Q: What does r²SCAN give for Mg₅Ag₃ (I4/mmm, no. 139)?
A: The atomic volume is 18.9 A^3/atom.

Task: estimate the r2SCAN+U result for CuGaRhO₄ (P4₁22, no. 91).
Answer: atomic volume 10.6 A^3/atom

Q: What does r²SCAN give for Sc₂NiGa (Fm-3m, no. 225)?
A: The atomic volume is 17.2 A^3/atom.

Q: What does r2SCAN+rVV10 give for CaPb₂Br₆ (R-3m, no. 166)?
A: The atomic volume is 34.1 A^3/atom.

Task: estimate the r²SCAN result for AgPtSbS₃ (P2₁2₁2₁, no. 19).
Answer: atomic volume 22.2 A^3/atom

Q: What does r²SCAN give for Pb₂MnPaS₅ (Cmc2₁, no. 36)?
A: The atomic volume is 25.0 A^3/atom.

Q: What does r²SCAN give for TiNi₄Rh (F-43m, no. 216)?
A: The atomic volume is 11.8 A^3/atom.

Q: What does r²SCAN give for HfZr5N4 (C2/m)?
A: The atomic volume is 14.5 A^3/atom.